Si(111), with one H on each top Si atom, then modified (added HF: 3.5 per nm²), recoil ejection of SiH2F from the surface, kick along the outward normal to the group SiH2F as a whole, which has 1 Si-Si bond to the surface and whose Si lies 0.64 Å below the highest atom, 1.15 nm² cell at 0 K / r²SCAN / length of its Si-Si bond to the surface (before the kick) 2.35 Å / length of the group's internal Si-F bond before the kick 1.61 angstrom / average length of the Si-H bonds within the group before the kick 1.48 angstrom / net charge of the group from Bader analysis before the impulse -0.06 e